According to r2SCAN meta-GGA, columbite-type ZrTi₂O₆ has an average volume per atom of 10.5 A^3/atom.
According to r2SCAN+U, ordered Ca₃FeGa₀.₂₅Al₀.₇₅Zr₂SiO₁₂ (space group C2, #5) has an average volume per atom of 12.4 A^3/atom.